Calculations on Ag2In2SeTe3 in C2 with HSEsol yield an average volume per atom of 31.3 Å³/atom. Calculations on V2MoTi in No. 71 with r2SCAN meta-GGA yield an average volume per atom of 14.6 Å³/atom. Calculations on ScTiMn4 in No. 216 with MS1 (remark: doubtful) yield an average volume per atom of 13.5 Å³/atom. Calculations on YPd in No. 63 with vdW-DF yield an average volume per atom of 23.3 Å³/atom.